Computed values

With r²SCAN, we obtain for FeCo₄Ni₄ (I4/mmm) a formation energy of -0.02 eV/atom.
With r²SCAN, we obtain for eta-Nb3Fe3N (Fd-3m) a formation energy of -0.48 eV/atom.
Calculations on NaPb4S5 (Immm) with r2SCAN+rVV10 yield a formation energy of -0.73 eV/atom.
Calculations on LaPdCuSi₂ (I4̄m2) with r²SCAN yield a formation energy of -0.79 eV/atom.
Calculations on Sc3BSb (Pm-3m) with r²SCAN yield a formation energy of -0.75 eV/atom.
With r²SCAN, we obtain for LuHf₄N₅ (R3̄m) a formation energy of -1.94 eV/atom.
Calculations on orthorhombic GdInO₃ with r²SCAN yield a formation energy of -2.77 eV/atom.
With r²SCAN, we obtain for Ag2NiF6 (P42/mnm) a formation energy of -1.61 eV/atom.
Calculations on Sr₃Ge₂O₇ (I4/mmm) with HSE yield a formation energy of -2.40 eV/atom.
Calculations on Sr₂CuAs₂O₈ (C2/m) with r2SCAN+U yield a formation energy of -1.95 eV/atom.
Calculations on Li₂Tl (Cmcm) with r²SCAN yield a formation energy of -0.28 eV/atom.
With r2SCANh, we obtain for CaCN2 (R-3m) a formation energy of -1.02 eV/atom. As measured, CaCN2 (R-3m) has a formation enthalpy of -352 kJ/mol, or -0.912 eV/atom (298 K).
With r2SCAN+rVV10, we obtain for KLiHgTe₂ (I4̄m2) a formation energy of -0.85 eV/atom.
With r2SCAN+rVV10, we obtain for Na2AsTe2 (P212121) a formation energy of -0.68 eV/atom.
With HSE06+D3, we obtain for ilmenite-type LiAsO₃ (R3̄) a formation energy of -1.71 eV/atom.
With r²SCAN, we obtain for SrCoGe₃ (I4mm) a formation energy of -0.35 eV/atom.
Calculations on Sn₂Te₃ (C2/m) with r2SCAN+rVV10 yield a formation energy of -0.10 eV/atom.
With GGA-PBEsol, we obtain for Fe₂Co₃Ga (P3̄m1) a formation energy of -0.16 eV/atom.
Calculations on Ba₂S₃ (I4₁md) with r²SCAN yield a formation energy of -1.93 eV/atom.
Calculations on Ni₃PtGa₄ (R3) with r²SCAN yield a formation energy of -0.46 eV/atom.
With r²SCAN, we obtain for BaZn2O3 (Cmc21) a formation energy of -2.05 eV/atom.
With HSE06+D3, we obtain for scheelite-type CaSeO₄ a formation energy of -1.79 eV/atom. When CaSeO4 (phase not stated) is measured, the formation enthalpy is -1112.1 kJ/mol (powder, 298 K, solution calorimetry).
With r²SCAN, we obtain for ordered ZnTe₀.₂Se₀.₈ (I4̄m2) a formation energy of -0.78 eV/atom.
With HSE, we obtain for KTbTe₄ (P4/nbm) a formation energy of -1.09 eV/atom.
With r²SCAN, we obtain for HfNb₂P (I4̄) a formation energy of -0.76 eV/atom.
With r²SCAN, we obtain for Ag₂CdSiSe₄ (I4̄2m) a formation energy of -0.44 eV/atom.
Calculations on Sr2CoScAsO3 (P4/nmm) with r²SCAN yield a formation energy of -2.55 eV/atom.
With r²SCAN, we obtain for Tm₃Sc₂Al₃O₁₂ garnet a formation energy of -3.74 eV/atom.
With r²SCAN, we obtain for Sr₂LuPaO₆ (P2₁/c) a formation energy of -3.65 eV/atom.
Calculations on GeNb₃S₆ (P6₃/mcm) with r²SCAN yield a formation energy of -1.12 eV/atom.
Calculations on huntite-type ErAl₃(BO₃)₄ with r²SCAN yield a formation energy of -3.09 eV/atom.
With r2SCAN+rVV10, we obtain for CaAg₂GeSe₄ (I222) a formation energy of -0.71 eV/atom.